Relaxed structures from a DFT study of B on Be's site next to interstitial H in BeO (P63mc)

They can include metastable forms, forms that only their symmetry keeps from distorting, and reference structures, such as a clean host or a free molecule. Many lattices were held, and may come from another functional. Learned potentials proposed many of the starting structures, and made any amorphous part.

A supercell with the defect (1 B, 51 Be, 1 H and 52 O atoms, charge -4), relaxed in r2SCAN:
105
Lattice="2.6907 -9.321 0 -9.4176 2.3303 0 0 -4.6605 -8.7411" pbc="T T T"
Be 0.012 -12.458 -8.695
Be -6.747 -5.414 -8.709
Be -4.011 -5.449 -8.671
Be -8.088 -3.099 -8.726
O -6.711 -10.093 -7.105
O -4.034 -10.097 -7.119
O -1.331 -10.127 -7.117
O 1.364 -10.091 -7.119
O -5.393 -7.759 -7.114
O -2.678 -7.79 -7.103
O 0.03 -7.76 -7.132
O -6.719 -5.427 -7.072
O -1.337 -5.437 -7.098
O -8.083 -3.091 -7.089
O 0.07 -12.415 -7.044
O -4.027 -5.5 -7.013
O -5.397 -3.08 -6.899
Be -4.043 -8.551 -6.582
Be -1.305 -8.58 -6.584
Be -6.724 -8.54 -6.563
Be 1.367 -8.548 -6.563
Be 0.008 -6.212 -6.565
Be -4.056 -3.85 -6.606
Be -8.059 -1.549 -6.563
Be -2.673 -10.891 -6.496
Be 0.02 -10.885 -6.502
Be -5.375 -6.216 -6.531
Be -2.679 -6.231 -6.535
Be -1.332 -3.881 -6.535
Be -6.69 -3.847 -6.531
O 0.134 -10.934 -4.952
O 1.406 -8.568 -4.952
O -4.095 -8.541 -4.973
O -1.22 -8.496 -5.041
O -6.706 -8.555 -4.924
O -5.372 -6.204 -4.888
O -2.663 -6.181 -4.939
O 0.018 -6.191 -4.95
O -6.756 -3.884 -4.879
O -4.014 -3.852 -4.9
O -1.315 -3.909 -4.908
O -8.095 -1.555 -4.93
O -5.429 -1.463 -4.864
Be 1.321 -10.118 -4.382
Be 0.059 -7.77 -4.386
Be -1.333 -5.457 -4.394
Be -4.027 -5.38 -4.366
Be -8.075 -3.105 -4.364
Be -2.689 -3.066 -4.373
Be -0.009 -3.112 -4.374
Be -5.396 -7.762 -4.347
Be -2.742 -7.8 -4.329
Be -6.721 -5.425 -4.35
Be -5.367 -3.023 -4.327
Be -6.761 -0.755 -4.349
Be -1.704 -9.639 -3.973
O 0.304 -7.66 -2.861
O -3.353 -7.318 -2.912
O -1.35 -5.464 -2.751
O -5.451 -3.154 -2.752
O 1.323 -10.114 -2.719
O -5.568 -7.779 -2.717
O -6.685 -5.452 -2.712
O -4.111 -5.252 -2.722
O -2.642 -3.17 -2.71
O -8.098 -3.08 -2.721
O -0.059 -3.129 -2.717
O -3.947 -1.112 -2.728
O -6.941 -0.795 -2.745
B -2.349 -8.419 -2.594
Be -4.145 -8.584 -2.163
Be 1.358 -8.545 -2.216
H -1.43 -7.836 -2.208
Be 0.016 -6.285 -2.229
Be -5.378 -6.204 -2.215
Be -2.799 -6.05 -2.235
Be -6.719 -3.864 -2.231
Be -1.358 -3.932 -2.197
Be -4.111 -3.758 -2.22
Be -8.132 -1.583 -2.181
Be -2.673 -1.608 -2.184
Be -0.077 -1.568 -2.185
Be -5.343 -0.874 -2.09
Be -2.537 -8.02 -0.749
O -2.697 -6.231 -0.62
O 1.373 -8.556 -0.532
O 0.002 -6.251 -0.549
O -5.378 -6.213 -0.542
O -6.735 -3.88 -0.545
O -4.049 -3.861 -0.528
O -1.347 -3.928 -0.533
O -8.097 -1.574 -0.524
O -2.667 -1.593 -0.495
O -0.033 -1.569 -0.525
O -5.402 -1.486 -0.494
O -6.842 0.763 -0.499
O -3.95 0.716 -0.155
Be -5.394 -3.061 -0.051
Be -4.014 -5.469 -0.023
Be -1.361 -5.519 -0.016
Be 1.331 -5.455 -0.016
Be -6.72 -5.433 -0.022
Be -2.69 -3.128 -0.002
Be -0.01 -3.123 -0.011
Be -1.358 -0.781 -0.001

A supercell with the defect (1 B, 51 Be, 1 H and 52 O atoms, charge -4), relaxed in HSE06:
105
Lattice="2.6907 -9.321 0 -9.4176 2.3303 0 0 -4.6605 -8.7411" pbc="T T T"
Be 0.013 -12.457 -8.693
Be -6.748 -5.413 -8.71
Be -4.012 -5.449 -8.669
Be -8.09 -3.098 -8.726
O -6.71 -10.093 -7.104
O -4.033 -10.097 -7.119
O -1.331 -10.127 -7.117
O 1.364 -10.091 -7.12
O -5.393 -7.759 -7.115
O -2.678 -7.79 -7.104
O 0.029 -7.76 -7.132
O -6.72 -5.426 -7.072
O -1.337 -5.437 -7.098
O -8.083 -3.091 -7.088
O 0.071 -12.415 -7.045
O -4.027 -5.5 -7.013
O -5.397 -3.079 -6.891
Be -4.043 -8.551 -6.584
Be -1.306 -8.579 -6.585
Be -6.723 -8.54 -6.563
Be 1.366 -8.548 -6.564
Be 0.008 -6.211 -6.566
Be -4.055 -3.852 -6.604
Be -8.058 -1.549 -6.562
Be -2.673 -10.889 -6.493
Be 0.023 -10.886 -6.504
Be -5.376 -6.215 -6.531
Be -2.679 -6.232 -6.537
Be -1.33 -3.881 -6.535
Be -6.692 -3.848 -6.528
O 0.139 -10.938 -4.954
O 1.405 -8.569 -4.952
O -4.095 -8.54 -4.974
O -1.226 -8.494 -5.04
O 0.018 -6.192 -4.95
O -6.704 -8.555 -4.924
O -5.373 -6.204 -4.889
O -2.664 -6.182 -4.939
O -6.757 -3.885 -4.879
O -4.013 -3.854 -4.901
O -1.314 -3.911 -4.908
O -8.094 -1.554 -4.929
O -5.429 -1.462 -4.862
Be 1.325 -10.118 -4.382
Be 0.059 -7.769 -4.388
Be -1.333 -5.458 -4.394
Be -4.025 -5.384 -4.367
Be -8.075 -3.104 -4.363
Be -2.685 -3.07 -4.374
Be -0.008 -3.112 -4.374
Be -5.395 -7.761 -4.348
Be -2.743 -7.803 -4.335
Be -6.722 -5.427 -4.349
Be -5.367 -3.028 -4.331
Be -6.759 -0.752 -4.347
Be -1.714 -9.644 -3.973
O 0.305 -7.657 -2.862
O -3.348 -7.324 -2.911
O -1.348 -5.463 -2.752
O -5.45 -3.161 -2.755
O 1.324 -10.114 -2.72
O -5.566 -7.777 -2.717
O -6.685 -5.453 -2.712
O -4.109 -5.258 -2.723
O -2.642 -3.17 -2.711
O -8.097 -3.079 -2.72
O -0.058 -3.128 -2.716
O -3.95 -1.109 -2.725
O -6.939 -0.793 -2.742
B -2.352 -8.415 -2.597
Be -4.147 -8.584 -2.162
Be 1.36 -8.545 -2.216
H -1.424 -7.838 -2.208
Be 0.018 -6.28 -2.229
Be -5.376 -6.205 -2.214
Be -2.797 -6.053 -2.236
Be -6.719 -3.867 -2.231
Be -1.358 -3.932 -2.196
Be -4.109 -3.762 -2.221
Be -8.133 -1.581 -2.18
Be -2.674 -1.61 -2.185
Be -0.077 -1.568 -2.185
Be -5.343 -0.868 -2.084
Be -2.539 -8.021 -0.751
O -2.696 -6.232 -0.622
O 1.372 -8.556 -0.532
O -5.379 -6.214 -0.542
O 0.003 -6.25 -0.549
O -6.734 -3.88 -0.545
O -4.049 -3.862 -0.53
O -1.347 -3.928 -0.534
O -8.097 -1.573 -0.524
O -2.668 -1.593 -0.496
O -0.033 -1.569 -0.525
O -5.403 -1.485 -0.492
O -6.842 0.764 -0.501
O -3.952 0.717 -0.151
Be -5.394 -3.062 -0.051
Be -4.014 -5.468 -0.025
Be -1.361 -5.518 -0.017
Be 1.332 -5.455 -0.016
Be -6.72 -5.433 -0.022
Be -2.69 -3.128 -0.002
Be -0.01 -3.123 -0.011
Be -1.359 -0.781 -0.001

A supercell with the defect (1 B, 51 Be, 1 H and 52 O atoms, charge -4), relaxed in PBEsol:
105
Lattice="2.6907 -9.321 0 -9.4176 2.3303 0 0 -4.6605 -8.7411" pbc="T T T"
Be 0.019 -12.454 -8.694
Be -4.014 -5.455 -8.677
Be -6.749 -5.414 -8.71
Be -1.359 -5.44 -8.74
Be -8.093 -3.097 -8.725
O -6.709 -10.092 -7.104
O -4.032 -10.096 -7.121
O -1.331 -10.125 -7.12
O 1.362 -10.09 -7.118
O -5.395 -7.759 -7.117
O -2.678 -7.79 -7.106
O 0.029 -7.758 -7.132
O -6.721 -5.426 -7.071
O -1.337 -5.435 -7.098
O -8.085 -3.091 -7.087
O 0.074 -12.41 -7.045
O -4.028 -5.503 -7.016
O -5.4 -3.077 -6.911
Be -1.307 -8.577 -6.593
Be -6.725 -8.54 -6.56
Be -4.045 -8.55 -6.587
Be 1.364 -8.547 -6.563
Be 0.007 -6.211 -6.565
Be -4.054 -3.853 -6.622
Be -8.057 -1.547 -6.56
Be -2.674 -10.886 -6.501
Be 0.018 -10.88 -6.503
Be -5.378 -6.216 -6.53
Be -2.678 -6.232 -6.539
Be -1.329 -3.88 -6.533
Be -6.695 -3.847 -6.533
O -4.095 -8.54 -4.978
O -1.229 -8.489 -5.044
O 0.121 -10.925 -4.945
O -6.708 -8.552 -4.921
O 1.404 -8.566 -4.949
O -5.374 -6.204 -4.887
O -2.663 -6.181 -4.94
O 0.018 -6.191 -4.948
O -6.753 -3.881 -4.88
O -4.016 -3.853 -4.909
O -1.317 -3.906 -4.905
O -8.093 -1.552 -4.928
O -5.421 -1.462 -4.869
Be 1.322 -10.114 -4.376
Be 0.057 -7.769 -4.387
Be -1.333 -5.457 -4.393
Be -4.024 -5.384 -4.369
Be -8.074 -3.102 -4.361
Be -2.69 -3.067 -4.373
Be -0.007 -3.109 -4.371
Be -5.391 -7.76 -4.344
Be -2.731 -7.809 -4.343
Be -6.722 -5.424 -4.347
Be -5.366 -3.027 -4.337
Be -6.754 -0.747 -4.346
Be -1.709 -9.655 -3.984
O 0.3 -7.665 -2.857
O -3.355 -7.319 -2.919
O -1.347 -5.466 -2.75
O -5.454 -3.14 -2.751
O 1.325 -10.113 -2.717
O -5.567 -7.779 -2.714
O -6.683 -5.451 -2.709
O -4.111 -5.249 -2.723
O -2.642 -3.171 -2.71
O -8.101 -3.083 -2.718
O -0.06 -3.129 -2.714
O -3.944 -1.108 -2.721
O -6.943 -0.8 -2.742
B -2.351 -8.422 -2.598
Be -4.145 -8.588 -2.161
Be 1.364 -8.548 -2.21
H -1.412 -7.836 -2.207
Be 0.012 -6.284 -2.225
Be -5.369 -6.207 -2.214
Be -2.795 -6.05 -2.236
Be -6.723 -3.866 -2.229
Be -1.358 -3.936 -2.194
Be -4.111 -3.75 -2.218
Be -8.139 -1.585 -2.175
Be -2.667 -1.611 -2.178
Be -0.078 -1.572 -2.18
Be -5.353 -0.882 -2.089
Be -2.543 -8.014 -0.748
O -2.697 -6.237 -0.62
O 1.374 -8.556 -0.531
O 0.002 -6.25 -0.549
O -5.378 -6.214 -0.542
O -6.736 -3.88 -0.545
O -4.05 -3.863 -0.53
O -1.347 -3.93 -0.534
O -8.097 -1.574 -0.522
O -2.666 -1.595 -0.497
O -0.033 -1.569 -0.524
O -5.405 -1.489 -0.494
O -6.842 0.765 -0.497
Be -5.397 -3.062 -0.051
O -3.949 0.717 -0.149
Be -4.014 -5.468 -0.026
Be -1.361 -5.52 -0.017
Be 1.331 -5.456 -0.014
Be -6.718 -5.432 -0.021
Be -2.69 -3.131 -0.003
Be -0.01 -3.123 -0.011

A supercell with the defect (1 B, 51 Be, 1 H and 52 O atoms, charge -4), relaxed in RPBE:
105
Lattice="2.6907 -9.321 0 -9.4176 2.3303 0 0 -4.6605 -8.7411" pbc="T T T"
Be 0.018 -12.455 -8.697
Be -4.013 -5.454 -8.679
Be -6.747 -5.414 -8.71
Be -1.358 -5.44 -8.74
Be -8.092 -3.097 -8.725
O -6.709 -10.092 -7.104
O -4.03 -10.097 -7.121
O -1.332 -10.126 -7.12
O 1.361 -10.09 -7.117
O -5.394 -7.759 -7.116
O -2.677 -7.79 -7.106
O 0.029 -7.759 -7.131
O -6.721 -5.426 -7.071
O -1.337 -5.435 -7.097
O -8.083 -3.091 -7.087
O 0.071 -12.411 -7.045
O -4.028 -5.5 -7.017
O -5.399 -3.078 -6.919
Be -4.044 -8.55 -6.587
Be -1.308 -8.577 -6.592
Be -6.725 -8.54 -6.56
Be 1.364 -8.547 -6.562
Be 0.008 -6.211 -6.564
Be -4.055 -3.852 -6.618
Be -8.056 -1.548 -6.561
Be -2.673 -10.888 -6.502
Be 0.017 -10.88 -6.502
Be -5.377 -6.216 -6.531
Be -2.678 -6.231 -6.539
Be -1.33 -3.88 -6.533
Be -6.692 -3.847 -6.535
O -4.094 -8.541 -4.978
O -1.23 -8.489 -5.042
O 0.115 -10.921 -4.944
O -6.708 -8.553 -4.921
O 1.403 -8.566 -4.948
O -5.372 -6.204 -4.887
O -2.662 -6.181 -4.941
O 0.019 -6.192 -4.947
O -6.751 -3.881 -4.88
O -4.017 -3.851 -4.907
O -1.317 -3.905 -4.905
O -8.091 -1.553 -4.928
O -5.417 -1.463 -4.869
Be 1.321 -10.114 -4.377
Be 0.056 -7.77 -4.384
Be -1.333 -5.457 -4.393
Be -4.023 -5.384 -4.368
Be -8.073 -3.103 -4.362
Be -2.691 -3.065 -4.373
Be -0.007 -3.109 -4.371
Be -5.39 -7.761 -4.344
Be -2.727 -7.814 -4.34
Be -6.721 -5.424 -4.348
Be -5.366 -3.026 -4.334
Be -6.751 -0.748 -4.346
Be -1.71 -9.65 -3.98
O 0.289 -7.672 -2.851
O -3.358 -7.315 -2.921
O 1.325 -10.113 -2.717
O -5.567 -7.781 -2.713
O -1.348 -5.467 -2.749
O -6.685 -5.45 -2.71
O -4.112 -5.245 -2.722
O -2.643 -3.168 -2.71
O -8.101 -3.085 -2.718
O -5.454 -3.132 -2.748
O -0.059 -3.13 -2.714
O -3.941 -1.098 -2.716
O -6.94 -0.802 -2.742
B -2.35 -8.424 -2.599
Be -4.141 -8.589 -2.161
Be 1.361 -8.549 -2.21
H -1.43 -7.833 -2.204
Be 0.01 -6.287 -2.225
Be -5.37 -6.207 -2.215
Be -2.796 -6.049 -2.234
Be -6.722 -3.864 -2.229
Be -1.359 -3.935 -2.194
Be -4.112 -3.747 -2.217
Be -8.138 -1.587 -2.176
Be -2.666 -1.609 -2.177
Be -0.078 -1.573 -2.18
Be -5.352 -0.877 -2.087
Be -2.541 -8.018 -0.758
O -2.696 -6.239 -0.618
O 1.375 -8.556 -0.532
O 0.002 -6.251 -0.549
O -5.377 -6.214 -0.542
O -6.735 -3.88 -0.545
O -4.049 -3.863 -0.529
O -1.347 -3.931 -0.533
O -8.096 -1.575 -0.522
O -2.666 -1.594 -0.496
O -0.032 -1.57 -0.523
O -5.404 -1.49 -0.495
O -6.839 0.766 -0.495
O -3.947 0.716 -0.163
Be -5.396 -3.063 -0.051
Be -4.013 -5.469 -0.026
Be -1.361 -5.521 -0.017
Be 1.331 -5.456 -0.014
Be -6.718 -5.432 -0.021
Be -2.69 -3.131 -0.003
Be -0.01 -3.124 -0.011
